tetragonal AlLa2Pd3Si4 [P-4m2, No. 115] | r2SCAN+SOC | near-Fermi-level density of states (DOS, window half-width ≈ 0.4 eV) 0.326 states/eV per atom
In2SnBi2 [C2/m], Al substituting for Sn, 25% Al | DFT (PBEsol) (remark: doubtful) | near-Fermi-level density of states (DOS, window half-width ≈ 0.4 eV) 0.468 states/eV per atom
monoclinic Ge8Si3Sn3 [Cm, No. 8], Al on the Ge site (site 5 of 8), 1 in 16 | DFT (PBEsol) (remark: doubtful: it relaxed to a cell whose proportions differ from the given one's by over 8%) | near-Fermi-level density of states (DOS, window half-width ≈ 0.4 eV) 0.134 states/eV per atom
orthorhombic GaS8Ti2V2 [Imm2, No. 44], Zr on the Ti site, 1 in 4 | DFT (PBEsol) | near-Fermi-level density of states (DOS, window half-width ≈ 0.4 eV) 0.491 states/eV per atom | electron spin polarization in an energy window around EF -1.57 % | total magnetization of the cell 1.895 μ_B | maximum spin magnetic moment on a single atom 0.415 μ_B
cubic Hf2Pd [Fd-3m, No. 227], neutral vacant Hf site (6-fold site), 24-atom cell | TM | near-Fermi-level density of states (DOS, window half-width ≈ 0.4 eV) 1.128 states/eV per atom
tetragonal BaGe3Pt [I4mm, No. 107], Cu on the Pt site, 1 in 5 | HSE06 hybrid DFT | near-Fermi-level density of states (DOS, window half-width ≈ 0.4 eV) 0.282 states/eV per atom
cubic InYb [Pm-3m, No. 221], neutral interstitial Xe, 32-atom cell | DFT (PBEsol) (remark: doubtful: the average over energy may be far from the value at the Fermi level itself, and can even change the other way) | near-Fermi-level density of states (DOS, window half-width ≈ 0.4 eV) 4.470 states/eV per atom
Au5Sn [R32], Bi substituting for Sn, 1 in 4 | OFR2 | near-Fermi-level density of states (DOS, window half-width ≈ 0.4 eV) 0.301 states/eV per atom
rhombohedral Pt2Ti3V3 [R32, No. 155] | r2SCAN-L | near-Fermi-level density of states (DOS, window half-width ≈ 0.4 eV) 0.904 states/eV per atom
tetragonal AlScZr2 [P4/mmm, No. 123] | r2SCAN meta-GGA | near-Fermi-level density of states (DOS, window half-width ≈ 0.4 eV) 0.916 states/eV per atom
monoclinic ordered W0.25Mo0.75P1.5As0.5 [Cm, No. 8], neutral As-on-Mo antisite (site 3 of 3), 36-atom cell | DFT (PBEsol) | near-Fermi-level density of states (DOS, window half-width ≈ 0.4 eV) 0.239 states/eV per atom
θ-Al2Cu [I4/mcm, No. 140] | MS2 | near-Fermi-level density of states (DOS, window half-width ≈ 0.4 eV) 0.335 states/eV per atom